With harmonic transition-state theory on optB88-vdW//rev-vdW-DF2, we obtain for the reaction SiH₃CH₃* → CH₃* + SiH₃* on Si-terminated tetragonal MoSi₂(112) precovered with 6.5 Br per nm² (1.24 nm² cell) (remark: the same calculation in rev-vdW-DF2 missed its lab check on clean surfaces' barriers; the surface itself rearranges; the layer has a lower arrangement that the search missed; the layer rearranges into a higher form than its reference, and a lower one may exist) a log10 of the rate constant of the forward reaction in s⁻¹ at 200 °C of -15.5, a log10 of the rate constant of the forward reaction in s⁻¹ at 300 °C of -11.0 and a log10 of the rate constant of the forward reaction in s⁻¹ at 400 °C of -7.8.

With harmonic transition-state theory on rev-vdW-DF2, we obtain for the SiBr₂CH₃* → CH₃* + SiBr₂* step on the Si-terminated ZrSi₂(021) slab (bulk axes ordered c < a < b) (remark: this method missed its lab check on barriers) a log10 of the rate constant of the forward reaction in s⁻¹ at 200 °C of -2.4, a log10 of the rate constant of the forward reaction in s⁻¹ at 300 °C of 0.2, a log10 of the rate constant of the forward reaction in s⁻¹ at 400 °C of 2.0 and a log10 of the reverse rate coefficient in s⁻¹ per surface site at 300 °C, for unit coverages of the reacting species of -2.5.

With harmonic transition-state theory on RPBE//rev-vdW-DF2, we obtain for RuCl₂(CO)₃* → RuCl(CO)₃* + Cl* on Ru/Si-terminated RuSi(110) (CsCl-type) with 10.3 H per nm² already adsorbed (0.97 nm² cell) (remark: may be too fast, as any rise to the separated fragments isn't counted) a log10 of the rate constant of the forward reaction in s⁻¹ at 200 °C of 11.2, a log10 of the rate constant of the forward reaction in s⁻¹ at 300 °C of 11.5, a log10 of the rate constant of the forward reaction in s⁻¹ at 400 °C of 11.8 and a log10 of the probability of reaction per impinging gas molecule at 300 °C, provided the layer does not block it of -6.9.

With harmonic transition-state theory on optB88-vdW//rev-vdW-DF2, we obtain for the reaction Ni(iPr-dad)2* → Ni(CH3CH(CH3)NCHCHNC(CH3)CH3)(iPr-dad)* + H* on Ni/Si-terminated NiSi(111) precovered with 7.8 Ni per nm² (1.54 nm² cell, iPr-dad: 1,4-diisopropyl-1,4-diazabutadiene) (remark: the same calculation in rev-vdW-DF2 missed its lab check on clean surfaces' barriers; the barrier may be too high, as the path starts above the reactants' lowest state; may be too fast, as any rise to the separated fragments isn't counted) a log10 of the rate constant of the forward reaction in s⁻¹ at 200 °C of 2.8, a log10 of the rate constant of the forward reaction in s⁻¹ at 300 °C of 4.6, a log10 of the rate constant of the forward reaction in s⁻¹ at 400 °C of 5.9 and a log10 of the reactive sticking coefficient at 300 °C of 0.0.

With harmonic transition-state theory on optB88-vdW//rev-vdW-DF2, we obtain for the reaction Ni(EtCp)* → Ni* + (EtCp)* on Al-terminated NiAl(100) (remark: the same calculation in rev-vdW-DF2 missed its lab check on barriers) a log10 of the rate constant of the forward reaction in s⁻¹ at 200 °C of 0.3, a log10 of the rate constant of the forward reaction in s⁻¹ at 300 °C of 2.4, a log10 of the rate constant of the forward reaction in s⁻¹ at 400 °C of 3.8 and a log10 of the reverse rate coefficient in s⁻¹ per surface site at 300 °C, for unit coverages of the reacting species of 0.9.

Calculations on the reaction CHOH* → CH* + OH* on Al/Cu-terminated η2-CuAl(001) (axes b < c < a) with harmonic transition-state theory on RPBE//rev-vdW-DF2 yield a log10 of the rate constant of the forward reaction in s⁻¹ at 200 °C of 11.2, a log10 of the rate constant of the forward reaction in s⁻¹ at 300 °C of 11.6, a log10 of the rate constant of the forward reaction in s⁻¹ at 400 °C of 11.9 and a log10 of the reverse rate coefficient in s⁻¹ per surface site at 300 °C, for unit coverages of the reacting species of -1.8.

With harmonic transition-state theory on optB88-vdW//rev-vdW-DF2, we obtain for the reaction HfCp2(NH)Cl2* → Hf(HCl)Cp2NCl* on Hf/N-terminated HfN(100) (remark: the same calculation in rev-vdW-DF2 missed its lab check on barriers; the path's real top is probably higher; probably too high; only an estimate, as no saddle converged) a log10 of the rate constant of the forward reaction in s⁻¹ at 200 °C of -18.2, a log10 of the rate constant of the forward reaction in s⁻¹ at 300 °C of -12.4, a log10 of the rate constant of the forward reaction in s⁻¹ at 400 °C of -8.4 and a log₁₀ of the backward rate constant kb (s⁻¹) at 300 °C of 8.7.

Calculations on Al(CH₃CH(CH₂)CH₃)Cl* -> Al(CH₃CH(CH₂)CH₃)* + Cl* on D023-ZrAl₃(110), Al terminated with harmonic transition-state theory on r2SCAN+rVV10//rev-vdW-DF2 (remark: the same calculation in rev-vdW-DF2 missed its lab check on barriers) yield a log10 of the rate constant of the forward reaction in s⁻¹ at 200 °C of 10.9, a log10 of the rate constant of the forward reaction in s⁻¹ at 300 °C of 11.2, a log10 of the rate constant of the forward reaction in s⁻¹ at 400 °C of 11.4 and a log10 of the reverse rate coefficient in s⁻¹ per surface site at 300 °C, for unit coverages of the reacting species of 11.6.

Calculations on the elementary step CH₃OH(ad) → CH₂OH(ad) + H(ad) on acac-modified Ru(0001) (ligand density 2.5 nm⁻²) (1.59 nm² cell, acac: acetylacetonate) with harmonic transition-state theory on rev-vdW-DF2 (remark: this method missed its lab check on clean surfaces' barriers; the barrier may be too high, as the path starts above the reactants' lowest state) yield a log10 of the rate constant of the forward reaction in s⁻¹ at 200 °C of 1.3, a log10 of the rate constant of the forward reaction in s⁻¹ at 300 °C of 3.2, a log10 of the rate constant of the forward reaction in s⁻¹ at 400 °C of 4.5, a log10 of the reverse rate coefficient in s⁻¹ per surface site at 300 °C, for unit coverages of the reacting species of 1.8 and a log10 of the probability of reaction per impinging gas molecule at 300 °C, provided the layer does not block it of -7.0.

With harmonic transition-state theory on RPBE//rev-vdW-DF2, we obtain for Al(CH₃)F(ads) → Al(CH₃)(ads) + F(ads) on the Rh(100) surface a log10 of the rate constant of the forward reaction in s⁻¹ at 200 °C of 4.4, a log10 of the rate constant of the forward reaction in s⁻¹ at 300 °C of 6.0, a log10 of the rate constant of the forward reaction in s⁻¹ at 400 °C of 7.1 and a log10 of the reverse rate coefficient in s⁻¹ per surface site at 300 °C, for unit coverages of the reacting species of 10.8.

Calculations on the elementary step Si₂Cl₆* → SiCl₂SiCl₃* + Cl* on the Si termination of CoSi₂(111) at 5.4 nm⁻² Co precoverage (1.12 nm² cell) with harmonic transition-state theory on rev-vdW-DF2 (remark: this method missed its lab check on clean surfaces' barriers; the saddle is mainly another motion than the bond's breaking; may be too fast, as any rise to the separated fragments isn't counted) yield a log10 of the rate constant of the forward reaction in s⁻¹ at 200 °C of 11.8, a log10 of the rate constant of the forward reaction in s⁻¹ at 300 °C of 11.9, a log10 of the rate constant of the forward reaction in s⁻¹ at 400 °C of 11.9 and a log10 of the reactive sticking coefficient at 300 °C of 0.0.

Calculations on the dissociation of adsorbed CH₃CH(CH₃)OH into adsorbed CH₃C(CH₃)OH and H on Mo(110) with 1.7 preadsorbed ethylbenzene molecules per nm² (1.75 nm² cell, PhEt: ethylbenzene) with harmonic transition-state theory on RPBE//rev-vdW-DF2 (remark: the search may have missed a lower arrangement of the layer; may be too fast, as any rise to the separated fragments isn't counted; the reactant is unbound in this method, so this means little) yield a log10 of the rate constant of the forward reaction in s⁻¹ at 200 °C of 0.8, a log10 of the rate constant of the forward reaction in s⁻¹ at 300 °C of 2.9 and a log10 of the rate constant of the forward reaction in s⁻¹ at 400 °C of 4.4.